First-principles data

CH2CHCH2 on nickel-terminated δ-Ni2Si(100) (axes b < a < c) with a pre-existing SiCl coverage of 5.7 per nm², supercell area of 1.05 nm² by r2SCAN+rVV10//rev-vdW-DF2 (remark: the same calculation in rev-vdW-DF2 missed its lab check on clean surfaces; the layer rearranges into a higher form than its reference, and a lower one may exist) → formation energy (against CH4(g) and H2(g)) 2.77 eV, change in adsorption energy from the clean surface (positive if weaker) 0.60 eV
Al-site Zr near the a-ZrO2/a-Al2O3 interface, 2.0 Å into the amorphous Al2O3 from interface 1, at a site bonded to 5 O, Fermi level at the VBM of amorphous ZrO2, against hcp Zr and fcc Al by r²SCAN (remark: one site in one model; not checked against measurements) → formation energy (charge +1) -3.43 eV
CH2CHCH adsorbed on (110)-oriented, Al/Rh-terminated RhAl after predeposition of 11.9 Al atoms per nm², supercell area of 1.01 nm² by rev-vdW-DF2 (remark: this method missed its lab check on clean surfaces) → formation energy (against CH4(g) and H2(g)) 2.75 eV, change in adsorption energy from the clean surface (positive if weaker) -0.47 eV
H adsorbed at the Si termination of MnP-type RhSi(011) (b < a < c axis convention) in the presence of 8.2 pre-adsorbed I per nm², supercell area of 1.58 nm² by r2SCAN+rVV10//rev-vdW-DF2 (remark: the same calculation in rev-vdW-DF2 missed its lab check on clean surfaces) → formation energy (against H2(g)) -0.30 eV, change in adsorption energy from the clean surface (positive if weaker) 0.07 eV
CH3CHOH adsorbed on Rh(111) precovered with 1.9 (EtCp) per nm², 1.57 nm² cell by optB88-vdW//rev-vdW-DF2 (remark: the same calculation in rev-vdW-DF2 missed its lab check on clean surfaces) → formation energy (against CH4(g), H2O(g) and H2(g)) 1.42 eV
Ru(acac)2 adsorbed on Al-terminated RuAl(100) precovered with 7.4 Al per nm², 1.61 nm² cell, acac: acetylacetonate by optB88-vdW//rev-vdW-DF2 (remark: the same calculation in rev-vdW-DF2 missed its lab check on clean surfaces) → formation energy (against Ru(s), CH4(g), H2O(g) and H2(g)) 5.75 eV
Al(CH3CH(CH2)CH3)(acac) adsorbed on Al-terminated Ni2Al3(10-11), acac: acetylacetonate by RPBE//rev-vdW-DF2 (remark: the same calculation in rev-vdW-DF2 missed its lab check) → formation energy (against Al(s), CH4(g), H2O(g) and H2(g)) 7.16 eV
SiH3 on Ir(111) precovered with C5HF6O2 (hfac) at 1.9 per nm², 1.61 nm² cell, hfac: hexafluoroacetylacetonate by rev-vdW-DF2 (remark: this method missed its lab check on clean surfaces; a bond is so stretched that an adsorbate may be little more than its pieces; an adsorbed state may be short-lived) → formation energy (against SiH4(g) and H2(g)) -1.59 eV